crystal, system, functional, remark, "Zn 1s binding energy shift without final-state effects, relative to the Zn average in the defect-free film [eV]", "ΔE_B(Zn 1s, initial state) with respect to the same site in the defect-free cell [eV]"
amorphous indium-zinc oxide (1:2 In:Zn), "Zn atom (bonded to 4 O; 2.34 Å from the defect) at an O vacancy (charge +2; the missing O was bonded to 1 In and 3 Zn; nearest metals Zn at 2.1 Å, Zn at 2.3 Å, In at 2.6 Å, Zn at 2.9 Å and Zn at 2.9 Å)", r2SCAN, "not checked against measurements; a learned potential made the glass; without the cell's charged background, about 0.2 eV higher per unit of positive charge; with the core hole its sign may differ", 0.42, 0.32
amorphous gallium-zinc oxide (1:2 Ga:Zn), "Zn atom (bonded to 4 O; 3.33 Å from the defect) at an O vacancy with one H 3.9 Å away (charge -1; as H on metal; the missing O was bonded to 1 Ga and 3 Zn; the metals nearest to the vacant site are Zn at 1.5 Å, Zn at 1.6 Å, Zn at 1.8 Å, Zn at 2.0 Å and Zn at 3.3 Å)", r2SCAN, "not checked against measurements; a learned potential made the glass; metals trap two of the electrons, and in HSE06 such forms are almost never as stable as charge +1; without the cell's charged background, about 0.2 eV higher per unit of positive charge; with the core hole its sign may differ", -0.32, -0.13
amorphous gallium-zinc oxide (1:5 Ga:Zn), "Zn atom (bonded to 4 O; to 5 O without the defect; 3.85 Å from the defect) at interstitial H (charge +1; as a hydroxyl; nearest metals Zn at 2.4 Å, Zn at 2.5 Å, Zn at 2.5 Å, Zn at 2.6 Å and Zn at 2.8 Å)", r2SCAN, "not checked against measurements; a learned potential made the glass; includes a lasting rearrangement of the glass; without the cell's charged background, about 0.2 eV higher per unit of positive charge; with the core hole its sign may differ", 0.18, 0.07
amorphous gallium-zinc oxide (1:1 Ga:Zn), "Zn atom (bonded to 4 O; 2.68 Å from the defect) at an O vacancy holding one H (charge -1; as H on metal; the missing O was bonded to 1 Ga and 3 Zn; nearest metals Ga at 1.8 Å, Zn at 2.6 Å, Zn at 2.6 Å, Zn at 2.7 Å and Ga at 2.8 Å)", r2SCAN, "not checked against measurements; a learned potential made the glass; metals trap two of the electrons; includes a lasting rearrangement of the glass; without the cell's charged background, about 0.2 eV higher per unit of positive charge; with the core hole its sign may differ", 0.54, 0.43
amorphous indium-zinc oxide (2:1 In:Zn), "Zn atom (bonded to 4 O; 2.75 Å from the defect) at interstitial H (charge +1; as a hydroxyl; nearest metals In at 2.6 Å, In at 2.6 Å, In at 2.7 Å, Zn at 2.8 Å and Zn at 2.9 Å)", r2SCAN, "not checked against measurements; a learned potential made the glass; without the cell's charged background, about 0.2 eV higher per unit of positive charge; with the core hole its sign may differ", 0.04, 0.06
amorphous indium-zinc oxide (1:5 In:Zn), "Zn atom (bonded to 3 O; to 4 O without the defect; 1.73 Å from the defect) at an O vacancy (charge 0; the missing O was bonded to 4 Zn; nearest metals Zn at 1.6 Å, Zn at 1.7 Å, Zn at 1.8 Å, Zn at 2.0 Å and Zn at 3.4 Å)", r2SCAN, not checked against measurements; a learned potential made the glass; with the core hole its sign may differ, 0.62, 0.96
amorphous In-Ga-Zn oxide (In:Ga:Zn = 1:3:6), "Zn atom (neighbours O at 1.88, 1.90, 1.92 and 2.21 Å; nearest metal Zn at 2.94 Å; 2.33 Å from the defect) at interstitial H (charge +1; as a hydroxyl; nearest metals Zn at 2.3 Å, Ga at 2.5 Å, Ga at 2.6 Å, Zn at 2.7 Å and Ga at 3.1 Å)", r2SCAN, "not checked against measurements; a learned potential made the glass; without the cell's charged background, about 0.2 eV higher per unit of positive charge; with the core hole its sign may differ", 0.23, 0.70
amorphous In-Ga-Zn oxide (In:Ga:Zn = 1:3:2), "Zn atom (bonded to 5 O; 3.90 Å from the defect) at an O vacancy (charge 0; the missing O was bonded to 1 In and 2 Ga; nearest metals Ga at 1.8 Å, In at 1.8 Å, Ga at 2.8 Å, Ga at 3.3 Å and Zn at 3.3 Å)", r2SCAN, not checked against measurements; a learned potential made the glass; with the core hole its sign may differ, -0.10, -0.47